First-principles data

Formula	Space group	Case	Theory	Remark	Result
2H-aluminum nitride	-	chromium incorporated on the aluminum sublattice, net spin 2 μB at charge +1 and 3 μB at charge 0	HISS	such values missed their lab check	PL FWHM (0 K, electron capture, initial charge +1) 0.69 eV; luminescence band width at 0 K for capture of a hole by the defect with charge 0 0.63 eV
beta-gallium(III) oxide	C2/m	complex of zirconium incorporated on the gallium sublattice and a gallium vacancy, on the Ga site with 4 O neighbours at a mean 1.84 Å and the Ga site with 6 O neighbours at a mean 2.00 Å, net spin 1 μB at charge -1 and 0 μB at charge -2, in a metastable form at charge -1 and -2	DD-r2SCAN	one charge is never the lowest (negative U); the host also self-traps holes; such values missed their lab check	luminescence band width at 0 K for capture of a hole by the defect with charge -2 0.59 eV
4H-silicon carbide	P6$_{3}$mc	zinc incorporated on the silicon sublattice, on the hexagonal site of Si, net spin 2 μB at charge 0 and 1 μB at charge -1, in a metastable form at charge 0 and -1	HISS	the spin is unsure; such values missed their lab check	PL FWHM (0 K, electron capture, initial charge 0) 0.37 eV; luminescence band width at 0 K for capture of a hole by the defect with charge -1 0.35 eV
baddeleyite-type hafnia	-	complex of barium incorporated on the hafnium sublattice and fluorine incorporated on the oxygen sublattice, on the O site with 3 Hf neighbours at a mean 2.08 Å, net spin 1 μB at charge -2 and 0 μB at charge -3	DD-r2SCAN	it has rearranged away from the named sites; one charge is never the lowest (negative U); the host also self-traps holes; such values missed their lab check	luminescence band width at 0 K for capture of a hole by the defect with charge -3 0.49 eV
diamond cubic Si	Fd-3m	Pt on Si's site next to Se on Si's site, net spin 0 μB at charge +2 and 1 μB at charge +1	HISS	such values missed their lab check	PL FWHM (0 K, electron capture, initial charge +2) 0.13 eV; luminescence band width at 0 K for capture of a hole by the defect with charge +1 0.13 eV
rutile titanium dioxide	-	iron incorporated on the titanium sublattice, net spin 5 μB at charge -1 and 4 μB at charge -2	DD-r2SCAN	depends on the cell's size; the host also self-traps holes; such values missed their lab check	luminescence band width at 0 K for capture of a hole by the defect with charge -2 0.48 eV